Simulation summary

When trigonal Al₃Nb₃C₄ (P3m1) (5 GPa) is calculated with DFT (r2SCAN), the computed band gap is 0.00 eV.
We ran optB88-vdW on hexagonal BiTaTe₄ (P-6m2) and found that its density of states within about 0.2 eV of the Fermi level is 0.888 states/eV per atom.
When MgCdZn2Te4 (P3m1) is calculated with DFT-PBE (remark: without LO-TO splitting), the top optical phonon is 263 cm-1.
When NbSSe (P-6m2) is calculated with PBE+D3(BJ), the volume is 19.9 Å³/atom.
We ran DFT (r2SCAN) on hexagonal ZrSiO₄ (P-6m2) (remark: doubtful) and found that its hole mass (harmonic mean over directions) is 2.329 m_e.
When Au4InSb (R3) is calculated with DFT-PBEsol, the volume is 19.7 Å³/atom.
When tetragonal ordered Ga₀.₅Al₀.₅P (P-4m2) (1.5 GPa) is calculated with MACE-MPA-0 (machine-learned potential), the volume is 20.5 Å³/atom.
We ran DFT (r2SCAN) on orthorhombic HfZr₂TiO₈ (Cmm2) (under biaxial strain of -4.5% in the (001) plane, other dimensions fixed) (remark: doubtful) and found that its mean electron mass is 1.32 m_e.
When monoclinic Ru₂NbVN₄ (Cm) (-1.2% (001) biaxial strain) is calculated with DFT-PBE, the lattice constant a is 5.687 Å, the lattice constant b is 5.482 Å, the lattice constant c is 5.730 Å, the density is 8.416 g/cm³, the mean distance to the nearest neighbour is 2.059 Å and the shortest distance from Ru to its first shell of neighbours is 2.029 Å.
We ran HSE06@PBE on rhombohedral InGaAl₂O₆ (R3) (uniaxially strained by +2% along [0001]) and found that its computed band gap is 4.93 eV.
We ran DFT-PBEsol on orthorhombic ordered VSi₀.₅Ge₀.₅ (Pmmm) and found that its lattice constant a is 3.261 Å, its lattice constant b is 3.753 Å, its lattice constant c is 4.347 Å, its density is 6.324 g/cm³ and its mean distance to the nearest neighbour is 2.486 Å.
We ran PET-OMat-S (machine-learned potential) on orthorhombic Ba₂PbBi₂ (Cmc2₁) and found that its energy of formation is -0.66 eV/atom.